Simulation summary

Compound & Symmetry & System & Theory & Remark & Result \\
\hline
Pd$_{3}$Se$_{2}$Tl$_{2}$ & R-3m & $\mathrm{V_{Pd}}^{0}$ defect, 28-atom simulation cell & r²SCAN+SOC & - & density of states within about 0.4 eV of the Fermi level 0.484 states/eV per atom \\
tetragonal spinel NiO$_{4}$Rh$_{2}$ & - & $\mathrm{N_{O}}$ defect, substitution level 1/16 & r2SCAN meta-GGA & doubtful: the cell isn't fully relaxed & substitution energy 1.47 eV \\
HfZr4C4 & I4/m & - & r²SCAN+SOC & - & density of states within about 0.4 eV of the Fermi level 0.269 states/eV per atom \\
BaSbTl (10-10) surface & P6$_{3}$mc & slab thickness = 4.2 Å & PET-OMat-S (machine-learned potential) & - & surface energy 0.52 J/m² \\
GeLaTi (100) surface & P4/nmm & slab thickness = 4.1 Å & r2SCAN meta-GGA & - & magnetic moment 0.41 μB per atom \\
Mo$_{2}$Se$_{3}$Te$_{3}$W & - & $\mathrm{Te_{Se}}^{0}$ defect (next to 3 Mo) in a sheet, 27-atom simulation cell & DFT (PBEsol) & doubtful & ionization energy 4.90 eV \\
Ba$_{2}$CuSr$_{2}$ & P4/mmm & - & PET-OMAD-S (machine-learned potential) & - & formation energy 0.03 eV per atom \\
ilmenite NiTiO3 & R-3 & Mo substituting for Ti, 1 in 8 & evGW@r²SCAN & not the ground state; doubtful & computed widest gap near the Fermi level 1.724 eV; computed gap between filled and empty levels 1.704 eV \\
CuInSn (110) surface & F-43m & slab thickness = 13.4 Å & DFT-LDA & doubtful: it includes the strain energy of another functional's geometry & surface energy 0.89 J/m² \\
C$_{2}$Si$_{11}$Sn$_{3}$ & P3m1 & $\mathrm{P_{Si}}$ defect (site 10 of 11), x_P = 2.27% & r2SCAN meta-GGA & doubtful: the cells may differ in a second way, such as a distortion that only some of them made, so their differences needn't come from the stated change & density of states within about 0.4 eV of the Fermi level 0.129 states/eV per atom \\
Cd$_{3}$HgS$_{4}$ (110) surface & Pmn2$_{1}$ & slab thickness = 10.8 Å & r2SCAN meta-GGA & - & electron affinity 4.34 eV \\
AgAuTe & C2/m & S substituting for Te, 12.5% S & HSE06 hybrid DFT & - & density of states within about 0.4 eV of the Fermi level 0.137 states/eV per atom \\
H$_{6}$IrNaPb & F-43m & - & HSE06 hybrid DFT & - & volume 11.4 Å³ per atom \\
Sn2Te2Se & R-3m & sheet, 2 layers & r2SCAN meta-GGA & - & work function 4.84 eV \\
Al$_{4}$C$_{6}$Hf$_{2}$Zr & R3m & $\mathrm{V_{C}}^{0}$ defect (site 3 of 6), 52-atom host supercell, chemical potentials taken from the elemental phases & PET-OMAD-S (machine-learned potential) & - & formation energy 0.97 eV \\
MgRh3In2 & P-3m1 & (10-10) surface, 11.6 Å film & HSE03 & - & density of states within about 0.2 eV of the Fermi level 0.297 states/eV per atom \\
Zr4MoC4 & I4/m & - & r2SCAN meta-GGA & - & density 6.837 g/cm³; mean distance to the nearest neighbour 2.202 Å; lattice constant a 7.220 Å; lattice constant c 4.743 Å; mean distance from Zr to its 5 nearest neighbours 2.326 Å \\
Ag$_{2}$Cu (100) surface & P4/nmm & slab thickness = 9.9 Å & DFT-LDA & - & density of states within about 0.2 eV of the Fermi level 0.296 states/eV per atom \\
Ga$_{6}$SSe$_{5}$ & P3m1 & $\mathrm{Ge_{Ga}}$ defect (site 4 of 6), substitution level 1/24 & r²SCAN+D3(BJ) & - & computed widest gap near the Fermi level 0.263 eV; computed gap between filled and empty levels 0.000 eV \\
Cd$_{3}$HgO$_{4}$ (010) surface & Pmn2$_{1}$ & slab thickness = 12.7 Å & HSE06 hybrid DFT & - & ionization energy 6.50 eV \\
RuV$_{15}$ & Pm-3m & $\mathrm{Vac_{V}}^{0}$ defect (site 2 of 4), 32-atom supercell, Ru-rich conditions & r²SCAN+SOC & - & formation energy 2.23 eV \\
K2OsBr6 & C2/m & (110) surface, 5.9 Å film & r2SCAN meta-GGA & - & electron affinity 5.13 eV \\
red lead (O$_{4}$Pb$_{3}$) & - & $\mathrm{Fe_{Pb}}$ defect (3-fold site), substitution level 1/12 & DFT (PBEsol) & doubtful: the moment doesn't fit the electron count, so bands are partly filled on this k-mesh & net spin moment of the cell 4.133 μB; largest spin moment on one atom 3.138 μB \\
NbMoAs2 & Pc & - & r2SCAN meta-GGA & - & elastic Debye temperature 451.8 K \\